With hybrid DFT (HSE06), we obtain for the (001) FeCo$_5$Ga$_6$ surface in No. 71 (thickness t = 18.1 Å) a density of electronic states g(E) within roughly 0.2 eV on either side of the Fermi level of 0.242 states/eV per atom.